{"compound": "molecule of N₂ occupying an interstice in an amorphous oxide of In and Zn in the atomic ratio 1:3", "system": "at a site beside a void where it rests at charge 0 as an N2 molecule, with N bonded to Zn at 2.06 Å, and N bonded to Zn at 2.46 Å, Fermi level at the conduction band minimum, against N2 gas", "method": "DD-PBE0", "remark": "a learned potential made the glass; not checked against measurements; without dispersion; one site in one model", "formation energy (charge 0) [eV]": 1.86}
{"compound": "Ti(C₂H₅)I₃ on Al-terminated Al₃Ti(110)", "method": "RPBE//rev-vdW-DF2", "remark": "the same calculation in rev-vdW-DF2 missed its lab check", "formation energy (against Ti(s), CH4(g), HI(g) and H2(g)) [eV]": -2.45}
{"compound": "Rh(PF3)2 adsorbed on Si-terminated MnP-type RhSi(011) (axes b < a < c)", "method": "r²SCAN+rVV10//rev-vdW-DF2", "remark": "the same calculation in rev-vdW-DF2 missed its lab check", "formation energy (against Rh(s), HF(g), PH3(g) and H2(g)) [eV]": -6.40}
{"compound": "CHCC(C)CC adsorbate on Ru(10-11)", "method": "RPBE//rev-vdW-DF2", "remark": "the same calculation in rev-vdW-DF2 missed its lab check", "formation energy (against CH4(g) and H2(g)) [eV]": 9.24}
{"compound": "oxygen interstitial (O_i) in amorphous In-Ga oxide with In:Ga = 1:1", "system": "at a site where it rests at charge 0 as a peroxide ion, with O bonded to Ga at 1.93 Å, Ga at 1.94 Å, and O bonded to Ga at 1.98 Å, In at 2.15 Å, Fermi level at the conduction band minimum, against ½O2", "method": "r²SCAN", "remark": "a learned potential made the glass; not checked against measurements, and a related check on crystals missed; one site in one model; includes a lasting rearrangement of the glass", "formation energy (charge -2) [eV]": -1.36}
{"compound": "CH₃N(CH)CH adsorbate on Ir(111)", "method": "rev-vdW-DF2", "remark": "this method missed its lab check", "formation energy (against CH4(g), NH3(g) and H2(g)) [eV]": 2.36}
{"compound": "B_ad on Mo(111)", "method": "r²SCAN+rVV10//rev-vdW-DF2", "remark": "the same calculation in rev-vdW-DF2 missed its lab check", "formation energy (against BH3(g) and H2(g)) [eV]": -1.33}
{"compound": "acac adsorbed on Pt(111)", "system": "acac: acetylacetonate", "method": "RPBE//rev-vdW-DF2", "remark": "the same calculation in rev-vdW-DF2 missed its lab check", "formation energy (against CH4(g), H2O(g) and H2(g)) [eV]": 7.24}
{"compound": "N_O in low-density a-InGaZnO₄ (4.75 g/cm³)", "system": "where the host O had bonds of 2.06 Å to Zn and 2.07 and 2.09 Å to In, Fermi level at the bottom of the conduction band, with respect to 1/2 N₂ and 1/2 O₂", "method": "HSE06", "remark": "a learned potential made the glass; not checked against measurements, and a related check on crystals missed; one site in one model", "formation energy (charge +1) [eV]": 5.25, "formation energy (charge -1) [eV]": 3.53}
{"compound": "a-In-Ga-Zn-O (In:Ga:Zn = 2:1:1) containing an F_i defect", "system": "site occupied as fluoride at defect charge -1, F shared by two In cations 2.14 and 2.22 Å away, electron chemical potential at the CBM, ½F₂ reference state", "method": "r²SCAN", "remark": "a learned potential made the glass; not checked against measurements; one site in one model", "formation energy (charge -1) [eV]": -3.33}
{"compound": "O_i near the a-HfO₂/a-In₃GaZn₂O₈ interface", "system": "2.8 Å into the amorphous HfO2 from interface 1, bonded to 3 Hf + 1 O at charge +2, bonded to 3 Hf at charge -2, Fermi level at the VBM of amorphous In3GaZn2O8, against O2 molecules", "method": "r²SCAN", "remark": "one site in one model; includes a wider rearrangement of the stack; the defect moves or rebonds away from this site; not checked against measurements", "formation energy (charge -2) [eV]": 1.04}
{"compound": "SiHF on Si-terminated C54-TiSi₂(111)", "method": "optB88-vdW//rev-vdW-DF2", "remark": "the same calculation in rev-vdW-DF2 missed its lab check", "formation energy (against HF(g), SiH4(g) and H2(g)) [eV]": -1.55}
{"compound": "a-In-Ga-Zn-O (In:Ga:Zn = 4:2:3) containing an F_i defect", "system": "site of a threefold-coordinated fluoride anion at charge -1, F bound to Zn at 2.03 Å and In at 2.16 and 2.30 Å, EF at the bottom of the conduction band, with respect to ½F₂", "method": "DD-PBE0", "remark": "a learned potential made the glass; not checked against measurements; one site in one model", "formation energy (charge -1) [eV]": -4.14}
{"compound": "silicon vacancy near the interface between SiO₂ and Si₀.₇₅Ge₀.₂₅(001) strained to the Si lattice", "system": "2.0 Å into the Si0.75Ge0.25 from interface 2, at a site bonded to 4 Si, Fermi level at the VBM of Si0.75Ge0.25, against Si", "method": "r²SCAN", "remark": "one site in one model; the defect moves or rebonds away from this site; includes a wider rearrangement of the stack; not converged with the cell's size; not checked against measurements", "formation energy (charge 0) [eV]": 2.22, "formation energy (charge -1) [eV]": 3.14, "formation energy (charge -2) [eV]": 4.05}
{"compound": "self-trapped hole center in the peroxide configuration (q = +2) in amorphous In-Ga-Zn oxide (1:3:6 cation ratio)", "system": "within a few angstroms of a valence-band-edge oxygen atom, originally with zinc neighbors at 1.83, 1.84 and 1.89 Å, Fermi energy at the conduction band edge, with respect to the perfect film", "method": "HSE06", "remark": "a learned potential made the glass; not checked against measurements, and a related check on crystals missed; one site in one model", "formation energy (charge +2) [eV]": 4.51}
{"compound": "TaH* on the N-terminated ε-TaN(10-11) surface", "method": "rev-vdW-DF2", "remark": "this method missed its lab check", "formation energy (against Ta(s) and H2(g)) [eV]": 0.47}
{"compound": "Al(CH3CH(CH2)CH3)(Me-amd) adsorbed on Al-terminated θ-CuAl2(001)", "system": "Me-amd: N,N'-dimethylacetamidinate", "method": "RPBE//rev-vdW-DF2", "remark": "the same calculation in rev-vdW-DF2 missed its lab check", "formation energy (against Al(s), CH4(g), NH3(g) and H2(g)) [eV]": 7.68}
{"compound": "cyclo[CCCHCHCH] adsorbate on Ni-terminated Ni₂Si(100) in the δ phase (setting with b < a < c)", "method": "optB88-vdW//rev-vdW-DF2", "remark": "the same calculation in rev-vdW-DF2 missed its lab check", "formation energy (against CH4(g) and H2(g)) [eV]": 5.94}
{"compound": "SiF₂N(CH₃)₂/MoSi₂(10-11) (hexagonal phase, Si termination)", "method": "rev-vdW-DF2", "remark": "this method missed its lab check", "formation energy (against CH4(g), NH3(g), SiH4(g), HF(g) and H2(g)) [eV]": -2.52}
{"compound": "SiClN(C(CH₃)(NCH(CH₃)₂))(CH(CH₃)₂) adsorbed at the NiSi(111) facet with mixed nickel and silicon termination", "method": "RPBE//rev-vdW-DF2", "remark": "the same calculation in rev-vdW-DF2 missed its lab check; the surface itself rearranges", "formation energy (against CH4(g), NH3(g), SiH4(g), HCl(g) and H2(g)) [eV]": 7.48}
{"compound": "interstitial O in amorphous In-Ga-Zn oxide (In:Ga:Zn = 1:1:4)", "system": "at a site where it rests at charge 0 as a peroxide ion, with O bonded to Zn at 2.03 Å, Zn at 2.10 Å, Zn at 2.11 Å, and O bonded to Zn at 1.96 Å, In at 2.26 Å, Fermi level at the conduction band minimum, against ½O2", "method": "DD-PBE0", "remark": "a learned potential made the glass; not checked against measurements, and a related check on crystals missed; one site in one model", "formation energy (charge 0) [eV]": 0.67, "formation energy (charge -2) [eV]": -1.55}
{"compound": "Al(hfac) adsorbed on Cu(111)", "system": "hfac: hexafluoroacetylacetonate", "method": "rev-vdW-DF2", "remark": "this method missed its lab check", "formation energy (against Al(s), H2O(g), CH4(g), HF(g) and H2(g)) [eV]": 7.45}
{"compound": "TiNBr adsorbed on N/Ti-terminated TiN(100)", "method": "r²SCAN+rVV10//rev-vdW-DF2", "remark": "the same calculation in rev-vdW-DF2 missed its lab check", "formation energy (against Ti(s), HBr(g), NH3(g) and H2(g)) [eV]": -2.15}
{"compound": "SiHI2 adsorbed on Si-terminated tetragonal WSi2(112)", "method": "rev-vdW-DF2", "remark": "this method missed its lab check; some starts fell apart, so it may be short-lived", "formation energy (against HI(g), SiH4(g) and H2(g)) [eV]": -2.70}